Computed values

compound & case & method & remark & result \\
\hline
amorphous In-Zn-O with In:Zn = 1:1 & O atom (of those within 4 Å) whose 1s level changes most at an O vacancy (charge +2) & r2SCAN with a full core hole & such values missed their lab check; a learned potential made the glass; some sites aren't minima in HSE06; some sites include a lasting rearrangement of the glass & mean of 32 site-resolved O K-edge NEXAFS onsets (threshold of 0.25 Mb, spectra broadened by 1 eV and calibrated to the experimental peak of ZnO) 531.38 eV; 32-site minimum of the O K-shell photoabsorption threshold E$_{th}$ (0.25 Mb crossing, 1 eV smearing, calibrated to the experimental ZnO peak position) 530.22 eV; highest site-resolved O K-edge NEXAFS onset (32 sites, threshold of 0.25 Mb, spectra broadened by 1 eV and calibrated to the experimental peak of ZnO) 532.16 eV; O K-edge onset std. dev. (1σ, 32 sites) 0.41 eV; site-averaged oxygen K-edge X-ray absorption onset for the 9 atoms bound to 2 indium and 2 zinc (taken at 0.25 Mb after 1 eV broadening and calibration to the experimental peak of ZnO) 531.47 eV; O K-edge onset for O bonded to 3 In (σ = 0.25 Mb, 1 eV broadening, calibrated to expt. ZnO peak, avg. of 4 sites) 531.04 eV \\
amorphous In-Ga-Zn oxide (In:Ga:Zn = 2:2:1) & O atom (of a hydroxyl; neighbours Zn at 1.99 Å (which has 4 O), In at 2.15 Å (6 O); H at 0.986 Å; 0.99 Å from the defect) at interstitial H (charge +1; as a hydroxyl; nearest metals Zn at 2.3 Å, Zn at 2.5 Å, In at 2.7 Å, Ga at 2.9 Å and Ga at 3.0 Å), 1 eV broadening, energy scale calibrated to ZnO's measured peak & r2SCAN with half a core hole & such values missed their lab check; a learned potential made the glass; includes a lasting rearrangement of the glass & leading-edge position of the O K-edge XAS at σ$_{abs}$ = 0.25 Mb 533.29 eV; O K-edge XAS centroid (528–548 eV) 540.05 eV; O K-edge XAS peak position (1st of 3 peaks) 534.9 eV; position of the 2nd of 3 oxygen K-edge absorption peaks 537.2 eV; energy position of peak 3 of 3 in the O K-edge absorption spectrum 540.1 eV \\
amorphous 4:2:3 indium-gallium-zinc oxide & O atom (neighbours In at 2.11 Å (which has 5 O), In at 2.11 Å (5 O), In at 2.12 Å (5 O); 2.59 Å from the defect) at an O vacancy (charge +2; the missing O was bonded to 4 In; nearest metals In at 2.3 Å, In at 2.5 Å, In at 2.6 Å, Zn at 3.2 Å and In at 3.4 Å), broadening of 1 eV, energy axis shifted so the ZnO peak matches experiment & r2SCAN with a full core hole & such values missed their lab check; a learned potential made the glass & leading-edge position of the O K-edge XAS at σ$_{abs}$ = 0.25 Mb 531.22 eV; O K-edge XAS centroid (528–548 eV) 538.15 eV; O K-edge XAS peak position (1st of 3 peaks) 532.5 eV; position of the 2nd of 3 oxygen K-edge absorption peaks 537.5 eV; energy position of peak 3 of 3 in the O K-edge absorption spectrum 539.6 eV \\
amorphous In-Ga-O with In:Ga = 3:1 & O atom (neighbours Ga at 1.87 Å (which has 4 O), In at 2.19 Å (6 O), In at 2.33 Å (6 O), In at 2.46 Å (7 O)), no defects, quench #7, broadening = 1 eV, energy calibrated to expt. ZnO peak & r2SCAN with a full core hole & such values missed their lab check; a learned potential made the glass & leading-edge position of the O K-edge XAS at σ$_{abs}$ = 0.25 Mb 532.01 eV; O K-edge XAS centroid (528–548 eV) 538.16 eV; O K-edge XAS peak position (1st of 2 peaks) 533.8 eV; position of the 2nd of 2 oxygen K-edge absorption peaks 538.6 eV \\
low-density amorphous structure of InGaZnO$_{4}$ at 5.24 grams per cubic centimetre & O atom (neighbours Ga at 1.85 Å (which has 4 O), Zn at 1.98 Å (4 O), In at 2.17 Å (6 O)), no defects, quench #8, broadening = 1 eV, energy calibrated to expt. ZnO peak & LAK with a full core hole on r2SCAN geometries & such values missed their lab check; a learned potential made the glass & leading-edge position of the O K-edge XAS at σ$_{abs}$ = 0.25 Mb 531.39 eV; O K-edge XAS centroid (528–548 eV) 538.33 eV; O K-edge XAS peak position (1st of 2 peaks) 535.3 eV; position of the 2nd of 2 oxygen K-edge absorption peaks 537.5 eV \\
amorphous In-Ga oxide (In:Ga = 1:2) & O atom (neighbours Ga at 1.88 Å (which has 4 O), Ga at 2.01 Å (5 O), In at 2.16 Å (5 O), In at 2.45 Å (5 O); 1.63 Å from the defect) at an O vacancy (charge +2; the missing O was bonded to 2 In and 1 Ga; nearest metals In at 2.1 Å, Ga at 2.2 Å, In at 2.5 Å, In at 2.9 Å and In at 3.1 Å), 1 eV broadening, energy scale calibrated to ZnO's measured peak & LAK with a full core hole on r2SCAN geometries & such values missed their lab check; a learned potential made the glass; includes a lasting rearrangement of the glass & leading-edge position of the O K-edge XAS at σ$_{abs}$ = 0.25 Mb 532.41 eV; O K-edge XAS centroid (528–548 eV) 538.27 eV; X-ray energy at which the O K-edge absorption has its only peak 535.3 eV \\
Ga$_{2}$O$_{3}$ in the amorphous phase & O atom (neighbours Ga at 1.81 Å (which has 4 O), Ga at 1.84 Å (4 O), Ga at 2.03 Å (5 O)), no defects, quench #7, broadening = 1 eV, energy calibrated to expt. ZnO peak & r2SCAN with half a core hole & such values missed their lab check; a learned potential made the glass & leading-edge position of the O K-edge XAS at σ$_{abs}$ = 0.25 Mb 532.56 eV; O K-edge XAS centroid (528–548 eV) 539.59 eV; O K-edge XAS peak position (1st of 4 peaks) 535.0 eV; position of the 2nd of 4 oxygen K-edge absorption peaks 539.1 eV; energy position of peak 3 of 4 in the O K-edge absorption spectrum 542.3 eV; oxygen K-edge absorption peak energy (4th of 4 peaks) 547.3 eV \\
amorphous 1:1:2 indium-gallium-zinc oxide & O atom (neighbours Zn at 1.88 Å (which has 3 O), In at 2.12 Å (5 O), In at 2.19 Å (5 O); 2.44 Å from the defect) at an O vacancy (charge +2; the missing O was bonded to 1 In and 3 Zn; nearest metals In at 2.1 Å, Zn at 2.3 Å, Zn at 2.5 Å, Zn at 2.8 Å and Ga at 3.4 Å), broadening of 1 eV, energy axis shifted so the ZnO peak matches experiment & r2SCAN with a full core hole & such values missed their lab check; a learned potential made the glass & leading-edge position of the O K-edge XAS at σ$_{abs}$ = 0.25 Mb 531.01 eV; O K-edge XAS centroid (528–548 eV) 538.23 eV; O K-edge XAS peak position (1st of 3 peaks) 532.1 eV; position of the 2nd of 3 oxygen K-edge absorption peaks 536.5 eV; energy position of peak 3 of 3 in the O K-edge absorption spectrum 540.2 eV \\
amorphous In-Ga-O with In:Ga = 1:5 & O atom (neighbours Ga at 1.86 Å (which has 5 O), Ga at 1.87 Å (4 O), In at 2.22 Å (6 O)), no defects, quench #6, broadening = 1 eV, energy calibrated to expt. ZnO peak & r2SCAN with half a core hole & such values missed their lab check; a learned potential made the glass & leading-edge position of the O K-edge XAS at σ$_{abs}$ = 0.25 Mb 532.68 eV; O K-edge XAS centroid (528–548 eV) 539.08 eV; O K-edge XAS peak position (1st of 4 peaks) 535.0 eV; position of the 2nd of 4 oxygen K-edge absorption peaks 538.6 eV; energy position of peak 3 of 4 in the O K-edge absorption spectrum 544.9 eV; oxygen K-edge absorption peak energy (4th of 4 peaks) 547.0 eV \\
amorphous In-Zn-O with In:Zn = 1:5 & O atom (neighbours Zn at 1.96 Å (which has 4 O), Zn at 1.98 Å (5 O), In at 2.13 Å (5 O), Zn at 2.23 Å (4 O)), no defects, quench #2, broadening = 1 eV, energy calibrated to expt. ZnO peak & r2SCAN with half a core hole & such values missed their lab check; a learned potential made the glass & leading-edge position of the O K-edge XAS at σ$_{abs}$ = 0.25 Mb 531.22 eV; O K-edge XAS centroid (528–548 eV) 538.63 eV; O K-edge XAS peak position (1st of 3 peaks) 533.0 eV; position of the 2nd of 3 oxygen K-edge absorption peaks 534.7 eV; energy position of peak 3 of 3 in the O K-edge absorption spectrum 543.6 eV \\
amorphous Ga-Zn-O with Ga:Zn = 5:1 & O atom (neighbours Ga at 1.75 Å (which has 4 O), Ga at 1.79 Å (5 O)), no defects, quench #4, broadening = 1 eV, energy calibrated to expt. ZnO peak & LAK with a full core hole on r2SCAN geometries & such values missed their lab check; a learned potential made the glass & leading-edge position of the O K-edge XAS at σ$_{abs}$ = 0.25 Mb 531.60 eV; O K-edge XAS centroid (528–548 eV) 538.76 eV; O K-edge XAS peak position (1st of 3 peaks) 533.9 eV; position of the 2nd of 3 oxygen K-edge absorption peaks 538.1 eV; energy position of peak 3 of 3 in the O K-edge absorption spectrum 545.2 eV \\
amorphous 3:1:2 indium-gallium-zinc oxide & O atom (neighbours Zn at 1.97 Å (which has 4 O), In at 2.10 Å (6 O), In at 2.19 Å (4 O), In at 2.42 Å (7 O); 3.58 Å from the defect) at an O vacancy (charge 0; the missing O was bonded to 3 In and 1 Ga; nearest metals In at 1.9 Å, In at 2.1 Å, In at 2.3 Å, Ga at 2.9 Å and Zn at 3.3 Å), broadening of 1 eV, energy axis shifted so the ZnO peak matches experiment & r2SCAN with half a core hole & such values missed their lab check; a learned potential made the glass & leading-edge position of the O K-edge XAS at σ$_{abs}$ = 0.25 Mb 530.90 eV; O K-edge XAS centroid (528–548 eV) 538.44 eV; O K-edge XAS peak position (1st of 4 peaks) 533.7 eV; position of the 2nd of 4 oxygen K-edge absorption peaks 536.7 eV; energy position of peak 3 of 4 in the O K-edge absorption spectrum 541.6 eV; oxygen K-edge absorption peak energy (4th of 4 peaks) 546.8 eV \\
amorphous In-Ga oxide (In:Ga = 2:1) & O atom (neighbours Ga at 1.84 Å (which has 4 O), In at 2.19 Å (5 O), In at 2.44 Å (5 O), In at 2.44 Å (6 O); 2.33 Å from the defect) at an O vacancy (charge 0; the missing O was bonded to 2 In and 2 Ga; nearest metals Ga at 1.6 Å, In at 2.1 Å, Ga at 2.2 Å, In at 2.4 Å and Ga at 3.4 Å), 1 eV broadening, energy scale calibrated to ZnO's measured peak & r2SCAN with a full core hole & such values missed their lab check; a learned potential made the glass; the structure isn't a minimum in HSE06 & leading-edge position of the O K-edge XAS at σ$_{abs}$ = 0.25 Mb 531.12 eV; O K-edge XAS centroid (528–548 eV) 538.30 eV; O K-edge XAS peak position (1st of 3 peaks) 532.6 eV; position of the 2nd of 3 oxygen K-edge absorption peaks 537.6 eV; energy position of peak 3 of 3 in the O K-edge absorption spectrum 545.4 eV \\
amorphous 3:1:1 indium-gallium-zinc oxide & O atom (neighbours Ga at 2.04 Å (which has 5 O), In at 2.14 Å (5 O), Zn at 2.18 Å (4 O), In at 2.29 Å (6 O); 2.96 Å from the defect) at an O vacancy (charge +2; the missing O was bonded to 4 In; nearest metals In at 2.2 Å, In at 2.6 Å, In at 2.7 Å, In at 3.1 Å and In at 3.6 Å), broadening of 1 eV, energy axis shifted so the ZnO peak matches experiment & r2SCAN with half a core hole & such values missed their lab check; a learned potential made the glass & leading-edge position of the O K-edge XAS at σ$_{abs}$ = 0.25 Mb 531.38 eV; O K-edge XAS centroid (528–548 eV) 538.15 eV; O K-edge XAS peak position (1st of 3 peaks) 533.8 eV; position of the 2nd of 3 oxygen K-edge absorption peaks 539.5 eV; energy position of peak 3 of 3 in the O K-edge absorption spectrum 543.2 eV \\
amorphous In-Zn-O with In:Zn = 5:1 & O atom (neighbours Zn at 1.90 Å (which has 4 O), In at 2.05 Å (5 O), In at 2.21 Å (4 O), In at 2.38 Å (6 O); 2.36 Å from the defect) at an O vacancy (charge 0; the missing O was bonded to 3 In; nearest metals In at 1.8 Å, In at 1.9 Å, In at 2.4 Å, Zn at 3.0 Å and In at 3.8 Å), broadening of 1 eV, energy axis shifted so the ZnO peak matches experiment & r2SCAN with half a core hole & such values missed their lab check; a learned potential made the glass & leading-edge position of the O K-edge XAS at σ$_{abs}$ = 0.25 Mb 531.17 eV; O K-edge XAS centroid (528–548 eV) 538.33 eV; O K-edge XAS peak position (1st of 4 peaks) 532.4 eV; position of the 2nd of 4 oxygen K-edge absorption peaks 534.9 eV; energy position of peak 3 of 4 in the O K-edge absorption spectrum 538.3 eV; oxygen K-edge absorption peak energy (4th of 4 peaks) 544.6 eV \\
amorphous Ga-Zn-O with Ga:Zn = 2:1 & O atom (neighbours Ga at 1.83 Å (which has 4 O), Ga at 1.89 Å (4 O), Ga at 1.91 Å (5 O)), no defects, quench #7, broadening = 1 eV, energy calibrated to expt. ZnO peak & r2SCAN with a full core hole & such values missed their lab check; a learned potential made the glass & leading-edge position of the O K-edge XAS at σ$_{abs}$ = 0.25 Mb 533.17 eV; O K-edge XAS centroid (528–548 eV) 538.79 eV; O K-edge XAS peak position (1st of 2 peaks) 535.1 eV; position of the 2nd of 2 oxygen K-edge absorption peaks 540.4 eV \\
amorphous In-Zn-O with In:Zn = 1:2 & O atom (neighbours Zn at 2.04 Å (which has 4 O), In at 2.12 Å (5 O), In at 2.16 Å (6 O), In at 2.25 Å (6 O)), no defects, quench #1, broadening = 1 eV, energy calibrated to expt. ZnO peak & LAK with a full core hole on r2SCAN geometries & such values missed their lab check; a learned potential made the glass & leading-edge position of the O K-edge XAS at σ$_{abs}$ = 0.25 Mb 531.72 eV; O K-edge XAS centroid (528–548 eV) 538.19 eV; O K-edge XAS peak position (1st of 2 peaks) 534.0 eV; position of the 2nd of 2 oxygen K-edge absorption peaks 538.1 eV \\
amorphous Ga-Zn-O with Ga:Zn = 1:2 & O atom (neighbours Ga at 1.92 Å (which has 4 O), Zn at 1.99 Å (4 O), Zn at 2.00 Å (4 O), Zn at 2.01 Å (4 O)), no defects, quench #7, broadening = 1 eV, energy calibrated to expt. ZnO peak & r2SCAN with half a core hole & such values missed their lab check; a learned potential made the glass & leading-edge position of the O K-edge XAS at σ$_{abs}$ = 0.25 Mb 532.38 eV; O K-edge XAS centroid (528–548 eV) 539.19 eV; O K-edge XAS peak position (1st of 5 peaks) 534.9 eV; position of the 2nd of 5 oxygen K-edge absorption peaks 537.0 eV; energy position of peak 3 of 5 in the O K-edge absorption spectrum 538.7 eV; oxygen K-edge absorption peak energy (4th of 5 peaks) 540.3 eV \\
amorphous In-Ga-Zn oxide (In:Ga:Zn = 1:3:6) & mean spectrum of 8 random O atoms, defect-free, quenched sample 7, 1 eV broadening, energy scale calibrated to ZnO's measured peak & r2SCAN with half a core hole & such values missed their lab check; a learned potential made the glass & leading-edge position of the O K-edge XAS at σ$_{abs}$ = 0.25 Mb 531.77 eV; O K-edge XAS centroid (528–548 eV) 538.93 eV; X-ray energy at which the O K-edge absorption has its only peak 537.3 eV \\
amorphous In-Ga-O with In:Ga = 1:1 & O atom (neighbours In at 2.07 Å (which has 6 O), In at 2.16 Å (6 O), In at 2.19 Å (5 O), In at 2.21 Å (5 O)), no defects, quench #7, broadening = 1 eV, energy calibrated to expt. ZnO peak & r2SCAN with a full core hole & such values missed their lab check; a learned potential made the glass & leading-edge position of the O K-edge XAS at σ$_{abs}$ = 0.25 Mb 531.94 eV; O K-edge XAS centroid (528–548 eV) 538.17 eV; O K-edge XAS peak position (1st of 2 peaks) 533.6 eV; position of the 2nd of 2 oxygen K-edge absorption peaks 538.8 eV \\
amorphous Ga-Zn-O with Ga:Zn = 1:1 & mean spectrum of 8 random O atoms, no defects, quench #3, broadening = 1 eV, energy calibrated to expt. ZnO peak & r2SCAN with a full core hole & such values missed their lab check; a learned potential made the glass & leading-edge position of the O K-edge XAS at σ$_{abs}$ = 0.25 Mb 532.50 eV; O K-edge XAS centroid (528–548 eV) 538.72 eV; X-ray energy at which the O K-edge absorption has its only peak 537.7 eV \\
amorphous 3:2:1 indium-gallium-zinc oxide & O atom (neighbours Ga at 1.88 Å (which has 4 O), Zn at 2.07 Å (4 O), In at 2.10 Å (4 O), Zn at 2.49 Å (5 O); 2.48 Å from the defect) at an O vacancy (charge +2; the missing O was bonded to 1 In, 1 Ga and 2 Zn; nearest metals In at 2.2 Å, Zn at 2.3 Å, Ga at 2.5 Å, Zn at 2.6 Å and In at 3.6 Å), broadening of 1 eV, energy axis shifted so the ZnO peak matches experiment & LAK with a full core hole on r2SCAN geometries & such values missed their lab check; a learned potential made the glass; includes a lasting rearrangement of the glass & leading-edge position of the O K-edge XAS at σ$_{abs}$ = 0.25 Mb 532.08 eV; O K-edge XAS centroid (528–548 eV) 538.05 eV; O K-edge XAS peak position (1st of 2 peaks) 533.7 eV; position of the 2nd of 2 oxygen K-edge absorption peaks 535.4 eV \\
amorphous 1:3:2 indium-gallium-zinc oxide & O atom (neighbours Ga at 1.89 Å (which has 5 O), Ga at 1.90 Å (4 O), Zn at 1.95 Å (4 O), Zn at 2.32 Å (5 O)), no defects, quench #6, broadening = 1 eV, energy calibrated to expt. ZnO peak & r2SCAN with a full core hole & such values missed their lab check; a learned potential made the glass & leading-edge position of the O K-edge XAS at σ$_{abs}$ = 0.25 Mb 532.91 eV; O K-edge XAS centroid (528–548 eV) 538.61 eV; X-ray energy at which the O K-edge absorption has its only peak 535.5 eV \\
amorphous In-Ga-Zn oxide (In:Ga:Zn = 2:1:2) & O atom (neighbours Ga at 1.89 Å (which has 5 O), Zn at 1.90 Å (4 O), Zn at 1.91 Å (5 O); 3.95 Å from the defect) at an O vacancy (charge 0; the missing O was bonded to 1 In and 3 Zn; nearest metals Zn at 1.5 Å, In at 1.9 Å, Zn at 2.3 Å, Zn at 2.5 Å and Zn at 3.7 Å), 1 eV broadening, energy scale calibrated to ZnO's measured peak & r2SCAN with a full core hole & such values missed their lab check; a learned potential made the glass & leading-edge position of the O K-edge XAS at σ$_{abs}$ = 0.25 Mb 531.92 eV; O K-edge XAS centroid (528–548 eV) 538.96 eV; O K-edge XAS peak position (1st of 4 peaks) 534.6 eV; position of the 2nd of 4 oxygen K-edge absorption peaks 536.0 eV; energy position of peak 3 of 4 in the O K-edge absorption spectrum 538.7 eV; oxygen K-edge absorption peak energy (4th of 4 peaks) 541.2 eV \\
amorphous 1:4:1 indium-gallium-zinc oxide & O atom (neighbours Ga at 1.82 Å (which has 4 O), Zn at 1.93 Å (3 O), In at 2.11 Å (6 O)), no defects, quench #4, broadening = 1 eV, energy calibrated to expt. ZnO peak & r2SCAN with a full core hole & such values missed their lab check; a learned potential made the glass & leading-edge position of the O K-edge XAS at σ$_{abs}$ = 0.25 Mb 532.18 eV; O K-edge XAS centroid (528–548 eV) 538.33 eV; O K-edge XAS peak position (1st of 3 peaks) 534.6 eV; position of the 2nd of 3 oxygen K-edge absorption peaks 539.6 eV; energy position of peak 3 of 3 in the O K-edge absorption spectrum 543.9 eV \\
amorphous 4:1:1 indium-gallium-zinc oxide & O atom (neighbours Ga at 1.88 Å (which has 4 O), Ga at 1.96 Å (4 O), Zn at 2.15 Å (3 O), In at 2.16 Å (5 O); 2.33 Å from the defect) at an O vacancy (charge 0; the missing O was bonded to 2 In, 1 Ga and 1 Zn; nearest metals Zn at 1.7 Å, Ga at 2.0 Å, In at 2.4 Å, In at 2.6 Å and Ga at 3.2 Å), broadening of 1 eV, energy axis shifted so the ZnO peak matches experiment & r2SCAN with half a core hole & such values missed their lab check; a learned potential made the glass & leading-edge position of the O K-edge XAS at σ$_{abs}$ = 0.25 Mb 532.20 eV; O K-edge XAS centroid (528–548 eV) 538.90 eV; O K-edge XAS peak position (1st of 2 peaks) 536.4 eV; position of the 2nd of 2 oxygen K-edge absorption peaks 539.3 eV \\
amorphous 1:2:1 indium-gallium-zinc oxide & O atom (neighbours Ga at 1.85 Å (which has 4 O), Ga at 1.90 Å (5 O), Ga at 2.05 Å (5 O)), no defects, quench #8, broadening = 1 eV, energy calibrated to expt. ZnO peak & r2SCAN with half a core hole & such values missed their lab check; a learned potential made the glass & leading-edge position of the O K-edge XAS at σ$_{abs}$ = 0.25 Mb 532.51 eV; O K-edge XAS centroid (528–548 eV) 539.05 eV; O K-edge XAS peak position (1st of 3 peaks) 535.6 eV; position of the 2nd of 3 oxygen K-edge absorption peaks 538.8 eV; energy position of peak 3 of 3 in the O K-edge absorption spectrum 542.3 eV \\
amorphous 2:1:3 indium-gallium-zinc oxide & O atom (neighbours Zn at 1.96 Å (which has 4 O), In at 2.07 Å (5 O), In at 2.16 Å (5 O), In at 2.37 Å (6 O)), no defects, quench #6, broadening = 1 eV, energy calibrated to expt. ZnO peak & r2SCAN with half a core hole & such values missed their lab check; a learned potential made the glass & leading-edge position of the O K-edge XAS at σ$_{abs}$ = 0.25 Mb 531.20 eV; O K-edge XAS centroid (528–548 eV) 538.56 eV; O K-edge XAS peak position (1st of 3 peaks) 532.7 eV; position of the 2nd of 3 oxygen K-edge absorption peaks 534.8 eV; energy position of peak 3 of 3 in the O K-edge absorption spectrum 538.1 eV \\